DFT results

formula  space group  theory  conduction-band effective mass [m0]
InAlO3  R-3, no. 148  DFT (LDA)  0.30
TiSi3C4  P3m1  DFT (LDA)  1.02
K3AuI2  I4/mmm  DFT-r2SCAN  0.65
CdHgZn2Te4  I-4  DFT (LDA)  0.05